tetragonal La2Ni3Zn5 (space group P-4m2), neutral nickel-site vacancy (4-fold site), 30-atom supercell, referenced to the pure elements / DFT (LDA) (remark: doubtful: it includes the strain energy of another functional's geometry) / E_form 1.0 eV
tetragonal cadmium gallate (space group P-42m), neutral cadmium-site vacancy, 28-atom supercell, referenced to the pure elements / DFT-HSE06 (remark: doubtful: it includes the strain energy of another functional's geometry) / E_form 5.9 eV
tetragonal USAs (space group P4/nmm), neutral arsenic antisite on the sulfur site, 24-atom supercell, referenced to the pure elements / DFT-r2SCAN / E_form 1.9 eV
triclinic Hg2Zn5S6Se (space group P1), neutral mercury-site vacancy (next to 2 S and 2 Se), 28-atom supercell, referenced to the pure elements / DFT-HSE06 (remark: doubtful: it includes the strain energy of another functional's geometry) / E_form 2.2 eV
monoclinic Rh3Pt5 (space group C2), neutral rhodium antisite on the platinum site (next to 4 Pt and 8 Rh), 32-atom host supercell, Pt-rich regime / r2SCAN+SOC (remark: doubtful: it includes the strain energy of another functional's geometry) / E_form 0.1 eV
monoclinic In7AlAs5Sb3 (space group Pm), neutral indium self-interstitial, 32-atom supercell, referenced to the pure elements / DFT-PBEsol (remark: doubtful) / E_form 2.0 eV
triclinic Sn2Pt2SSe7 (space group P1), neutral sulfur antisite on the tin site, 36-atom supercell, referenced to the pure elements / DFT-HSE06 (remark: doubtful: it includes the strain energy of another functional's geometry) / E_form 3.1 eV
SrAg2Zn (space group R-3m), neutral C interstitial, 32-atom cell, from the pure elements / DFT (LDA) (remark: doubtful: it includes the strain energy of another functional's geometry) / E_form 2.7 eV
rhombohedral CdHg2ZnS4 (space group R3m), neutral sulfur-site vacancy (next to 1 Hg and 3 Zn), 32-atom supercell, referenced to the pure elements / DFT-PBEsol / E_form 2.1 eV
tetragonal TiTaRu6 (space group P4/mmm), neutral carbon interstitial, 32-atom supercell, referenced to the pure elements / DFT-HSE06 (remark: doubtful: it includes the strain energy of another functional's geometry) / E_form -1.4 eV
Sr2ZnIn2 (space group C2/m), neutral Sr vacancy (8-fold site), 30-atom cell, from the pure elements / DFT-r2SCAN / E_form 2.3 eV
monoclinic Ge7S3Se4 (space group Cm), neutral selenium antisite on the sulfur site (site 1 of 3), 42-atom supercell, referenced to the pure elements / BEEF-vdW (remark: doubtful: it includes the strain energy of another functional's geometry) / E_form 0.3 eV
tetragonal Sc3TaPt12 (space group P4/mmm), neutral oxygen interstitial, 32-atom supercell, referenced to the pure elements / DFT-PBEsol / E_form 1.1 eV
rhombohedral Bi2Sb2S3 (space group R-3m), neutral sulfur antisite on the antimony site, 28-atom supercell, referenced to the pure elements / PET-OMat-S+D3(BJ) (machine-learned potential) / E_form -0.3 eV
orthorhombic Sr4Zn3Si (space group Pmm2), neutral hydrogen interstitial, 32-atom supercell, referenced to the pure elements / optB88-vdW (remark: doubtful: it includes the strain energy of another functional's geometry) / E_form -0.8 eV
Ti6Bi2N (space group P-3m1), neutral Bi interstitial, 27-atom cell, from the pure elements / r2SCAN+D3(BJ) / E_form 5.2 eV
monoclinic ZrSnS3Se (space group Cm), neutral selenium-site vacancy, 36-atom supercell, referenced to the pure elements / HSE06+D3(BJ) (remark: doubtful: it includes the strain energy of another functional's geometry) / E_form 1.8 eV
tetragonal NpSi3 (space group P4/mmm), neutral silicon-site vacancy (site 1 of 2), 32-atom host supercell, Si-rich regime / DFT-PBEsol / E_form 2.0 eV
tetragonal SrRh4Si3 (space group P4/mmm), neutral strontium self-interstitial, 32-atom supercell, referenced to the pure elements / DFT-PBEsol / E_form 4.5 eV
GeSi11 (space group P31m), neutral Si vacancy (site 4 of 5), 36-atom cell, Ge-rich / LAK (remark: doubtful: it includes the strain energy of another functional's geometry) / E_form 4.4 eV
monoclinic YSc4In3N8 (space group P2/m), neutral nitrogen-site vacancy (next to 3 In, 2 Sc and 1 Y), 32-atom supercell, referenced to the pure elements / SevenNet-l3i5 (machine-learned potential) / E_form 1.9 eV
Sc6Cu2O (space group P21/c), neutral Sc vacancy (site 2 of 3), 36-atom cell, from the pure elements / DFT-PBEsol / E_form 2.2 eV
tetragonal TaPd9Ga2 (space group P4/mmm), neutral palladium-site vacancy (site 4 of 4), 48-atom supercell, referenced to the pure elements / DFT-r2SCAN (remark: doubtful: the cells may differ in a second way, such as a distortion that only some of them made, so their differences needn't come from the stated change) / E_form 1.7 eV
In3Al4AsSb6 (space group R3m), neutral In vacancy (next to 1 As and 3 Sb), 42-atom cell, from the pure elements / DFT (LDA) (remark: doubtful: it includes the strain energy of another functional's geometry) / E_form 2.4 eV